Calculated properties

| Compound | Space group | Case | Method | Volume [Å³ per atom] |
|---|---|---|---|---|
| ordered Al0.5Ga0.5Sb | P3m1 | (1+1) SL | MACE-MPA-0 (machine-learned potential) | 29.9 |
| CaMgAsI | Pmm2 | - | PET-OMat-S (machine-learned potential) | 37.4 |
| AuCuSn | I4/mmm | - | PBEsol | 17.7 |
| Mg2Pt2TlHgSi2 | P3m1 | (2+2) SL | PBE | 20.8 |
| Cd2STe | P3m1 | - | PBEsol | 29.3 |
| ordered Al0.5Ga0.5As0.5Sb0.5 | Pm | (2+2) SL | LDA | 25.3 |
| ordered CoNiSi0.5Ge1.5 | Pm | (1+1) SL | PBE | 13.1 |
| Li2Al3Ag3 | Pmmn | 2 + 2 superlattice | PBEsol | 15.7 |